GGA-PBEsol gives N segregated to the coincidence interface between Rh(111) and Ti(0001) (one impurity atom per 1.00 nm², near-coincidence match of 16:13 surface cells, in-plane rotation 13.9°, misfit accommodated by straining the titanium 1.6% and 1.6%) (remark: not checked against measurements; an idealized interface, with no sites tried inside the Ti; a lower, rearranged form isn't counted) an E<sub>seg</sub>,min (from a bulk Rh interstitial site, negative if bound) of -3.51 eV.
r²SCAN predicts that N solute at the Σ9(221)[1-10] STGB in fcc Rh (interstitial site of lowest energy, 1 impurity atom per 0.87 nm²) (remark: this method missed its lab check) has a solute trapping energy relative to an interstitial site in bulk Rh, negative if trapped of -1.09 eV.
r²SCAN gives O at the coincidence interface of Rh(111) with N-terminated TiN(111) (substituting on the most open Rh site, one solute atom per 1.00 nm², matched at 16:13 surface cells, rotated by 13.9°, TiN strained by -0.4% and -0.4%) (remark: not checked against measurements; an idealized interface, with no sites tried inside the TiN; the solute relaxes over 1 Å off that site) a solute trapping energy relative to an interstitial site in bulk Rh, negative if trapped of -0.14 eV.
r²SCAN predicts that H segregant at the N-terminated Rh(111)/WC-type TaN(0001) coincidence interface (substitutional solute on the Rh sublattice at 2.2 Å from the interfacial plane, 1.00 nm² per solute, 16:13 supercell matching, rotation 13.9°, in-plane strain in TaN of 1.5% and 1.5%) (remark: not checked against measurements; an idealized interface, with no sites tried inside the TaN; the solute relaxes over 1 Å off that site) has a solute trapping energy relative to an interstitial site in bulk Rh, negative if trapped of -0.19 eV.
RPBE+D4 gives the Rh(111)/double-layer graphene coincidence interface containing H (solute density one per 0.81 nm², 13:16 coincidence cell, 13.9° rotation, graphene strained by -1.6% and -1.6%) (remark: not checked against measurements; an idealized interface, with no sites tried inside the graphene) an E<sub>seg</sub>,min (from a bulk Rh interstitial site, negative if bound) of -0.59 eV.
r²SCAN gives C at the coincidence-lattice interface between Rh(111) and Si-terminated 3C-SiC(111) (area per solute 0.75 nm², supercell with 4:3 surface cells, rotation angle 30°, in-plane strains in SiC of 0.7% and 0.7%) (remark: not checked against measurements; an idealized interface, with no sites tried inside the SiC) an E<sub>seg</sub>,min (from a bulk Rh interstitial site, negative if bound) of -0.39 eV.
RPBE predicts that N-doped Rh(111)/bcc Ta(110) coincidence interface (one impurity atom per 0.75 nm², near-coincidence match of 6:5 surface cells, in-plane rotation 19.5°, misfit accommodated by straining the tantalum -0.4% and -2.4%) (remark: not checked against measurements; an idealized interface, with no sites tried inside the Ta) has an E<sub>seg</sub>,min (from a bulk Rh interstitial site, negative if bound) of -3.28 eV.
r²SCAN gives H at the Rh/SiO<sub>2</sub> coincidence phase boundary, (111) plane of Rh against the O-terminated (0001) plane of α-quartz SiO<sub>2</sub> (most stable interstitial configuration, interfacial area of 0.81 nm² per solute, 13:4 surface-cell matching, rotated 13.9°, strains of -1.5% and -1.5% applied to SiO<sub>2</sub>) (remark: not checked against measurements; an idealized interface, with no sites tried inside the SiO2) a solute trapping energy relative to an interstitial site in bulk Rh, negative if trapped of -1.25 eV.
GGA-PBEsol predicts that oxygen at the coincidence-lattice interface of rhodium (111) with the (0001) face of β-phase Si<sub>3</sub>N<sub>4</sub> (area per solute 1.56 nm², supercell with 25:3 surface cells, rotation angle 30°, in-plane strains in Si<sub>3</sub>N<sub>4</sub> of 2% and 2%) (remark: not checked against measurements; an idealized interface, with no sites tried inside the Si3N4) has an E<sub>seg</sub>,min (from a bulk Rh interstitial site, negative if bound) of -2.51 eV.
r²SCAN gives B-segregated Rh(111)/wz-AlN(000-1) coincidence interface, N-terminated (area per solute 0.75 nm², supercell with 4:3 surface cells, rotation angle 30°, in-plane strains in AlN of -0.1% and -0.1%) (remark: not checked against measurements; an idealized interface, with no sites tried inside the AlN) an E<sub>seg</sub>,min (from a bulk Rh interstitial site, negative if bound) of -0.40 eV.
r²SCAN gives Rh(111)/Ru(0001) (coherent interface, interfacial solute: N) (one impurity atom per 0.75 nm², near-coincidence match of 1:1 surface cells, in-plane rotation 0°, misfit accommodated by straining the ruthenium -0.6% and -0.6%) (remark: not checked against measurements; an idealized interface, with no sites tried inside the Ru) an E<sub>seg</sub>,min (from a bulk Rh interstitial site, negative if bound) of -0.14 eV.